| Compound | Space group | System | Method | Remark | Result |
|---|---|---|---|---|---|
| V2H | I41/amd | (001) biaxial strain, ε = -3% | GGA-PBEsol | doubtful | energy difference ΔE with respect to the unstrained lattice 23.64 meV per atom |
| ordered W0.5Mo0.5O3 | P4/mmm | at 3 gigapascals | DFT-LDA | - | average DOS within approximately ±0.2 eV of the Fermi level 0.077 states/eV per atom |
| RuTeSe | Pmn21 | - | MACE-MPA-0 (machine-learned potential) | - | VRH shear modulus G 68.53 GPa; E_Hill 176.1 GPa; Poisson's ratio (Voigt–Reuss–Hill average) 0.285; vL (polycrystal) 5.319 km s⁻¹; transverse sound velocity vt of the polycrystalline aggregate 2.917 km s⁻¹; elastic Debye temperature θD 350.1 K |
| lonsdaleite Ge | - | - | HSE | - | calculated band gap Eg 0.4 eV |
| ordered Ga0.5Al0.5P0.5Sb0.5 | Pmm2 | - | GGA-PBE | without LO-TO splitting | highest-frequency Γ mode without LO–TO splitting 380 cm⁻¹ |
| Cs2RbBiF6 | Fm-3m | - | PET-MAD-S 1.6 (machine-learned potential) | without LO-TO splitting | highest-frequency Γ mode without LO–TO splitting 447 cm⁻¹ |
| CoNiAl2 | P4/mmm | at 1.5 gigapascals | GGA-PBE | - | lowest zone-center optical phonon frequency (negative if imaginary) 188.6 cm⁻¹ |
| Cu3S2 | P4mm | - | GGA-PBEsol | - | average DOS within approximately ±0.2 eV of the Fermi level 0.601 states/eV per atom |
| SnCdO2 | Aem2 | in the SnGeO2 lattice | rev-vdW-DF2 | - | harmonic mean of the directional hole effective masses 0.935 m₀ |
| Pd5InAs | P4/mmm | (001) biaxial strain, ε = -1% | MACE-MPA-0 (machine-learned potential) | - | energy difference ΔE with respect to the unstrained lattice 1.801 meV per atom; mean in-plane stress (negative in compression) -1.763 GPa |
| GeSc2Te4 | I-4m2 | (001) biaxial strain, ε = +1.6% | GGA-PBEsol | - | energy difference ΔE with respect to the unstrained lattice 6.237 meV per atom; mean in-plane stress (negative in compression) 2.135 GPa |
| FeNiHf2O6 | R3 | (0001) biaxial strain, ε = +1.5% | GGA-PBEsol | - | cell volume per atom 11 Å³/atom |